DFT results

PET-OMat-S (machine-learned potential) gives the Bi$_{Te}$ defect (next to 1 Ti and 2 V) in a sheet of TiVTe$_4$ (1 in 24) a substitutional energy of 1.19 eV.